{"compound": "K atom dissolved interstitially in amorphous SrTiO₃", "system": "+1 charge state, Fermi level at the middle of the gap, averaged over supercells using the most stable site in each", "method": "r²SCAN", "remark": "not checked against measurements; a learned potential made the glass", "solution energy with bulk potassium as the reference state [eV]": -1.80, "solution energy (atomic K reference) [eV]": -2.65}
{"compound": "Cu_3 on θ-TaN(0001) terminated by 1 ML NH at the next N sites", "system": "unreacted on the surface", "method": "RPBE", "remark": "the same calculation in r2SCAN+rVV10 missed its lab check; a lower flat form between the capping groups may have been missed; an idealized termination", "energy of the heaped or upright form less the flat-lying form [eV]": -1.09}
{"compound": "gas-phase ion-pair formation e⁻ + Ti(NMe2)2 → Ti(NMe2)⁺ + NMe2⁻ + e⁻", "method": "r2SCAN-D4//ωB97X-D3(BJ)", "remark": "not checked against measurements", "thermochemical reaction threshold ΔE(0 K) [eV]": 8.94}
{"compound": "rutile-structured TiO₂ with Ti-site co-substitution of 2 Sc and 1 W per 8-f.u. supercell", "system": "Imm2 symmetry, lowest in energy of the configurations tested, relaxed at zero stress, axes as in ideal rutile (a ≤ b)", "method": "PBEsol on r2SCAN+rVV10 geometries", "remark": "this method missed its lab check", "clamped-ion permittivity ε∞,a": 6.30, "high-frequency dielectric constant along b": 6.30, "high-frequency dielectric constant along c": 7.25}